{"formula": "ZnIn2SiN4", "sg": "Pna21", "case": "(010) surface", "xc": "the study of adsorption in HSE06+D4 (starting from r2SCAN's structures)", "O adsorption energy (HSE06+D4) [eV]": 2.00, "S adsorption energy (HSE06+D4) [eV]": -0.67, "oxygen adsorption energy minus sulfur adsorption energy using HSE06 with the D4 dispersion correction [eV]": 2.67}